## (100) Pd3Y4 surface [I-43d, No. 220]
DFT (r2SCAN) results
remark: perhaps lowered by a distortion
surface energy per unit area: 1.08 J/m^2

## (321) A15 Nb3Pt surface
DFT (r2SCAN) results
work function: 3.93 eV

## AlFe5Si4 [P4/mmm, No. 123]
DFT (r2SCAN) results
G-modulus: 158 GPa
Young's modulus E: 393 GPa

## (10-10) HP-Bi2O3 surface
the study of adsorption in HSE06+D4 (starting from r2SCAN's structures) results
ΔE_ads(OH) at the HSE06-D4 level: 1.44 eV

## BaPd2Se3 [P41212, No. 92]
DFT (r2SCAN) results
crystallographic density D_x: 6.00 g/cm³
decomposition energy ΔE_d (compound minus competing phases): 41 meV per atom
cohesive energy: 3.98 eV/atom

## Zr3Ni6Si2 [Im-3m]
DFT (r2SCAN) results
remark: the magnetic order is undecided
magnetization M: 0.08 μB/atom

## MgAl3As3Te [P3m1]
r2SCAN+rVV10 results
volume: 24.9 Å³ per atom

## Ca7PbS2Se6 [P4/mmm, No. 123]
r2SCAN+rVV10 results
crystallographic density D_x: 4.17 g/cm³
decomposition energy ΔE_d (compound minus competing phases): 24 meV per atom
cohesive energy: 4.70 eV/atom

## V6MoSe11S3 [R3]
r2SCAN+rVV10 results
formation energy: -0.86 eV/atom

## CoHf10Sb5 [I422, No. 97]
DFT (r2SCAN) results
formation energy: -0.54 eV/atom

## RbBa2PCl2 [P-3m1]
r2SCAN+rVV10 results
B_0: 27 GPa

## Ca2In2O5 [Pnma, No. 62]
hybrid DFT (HSE06) results
formation energy: -2.20 eV/atom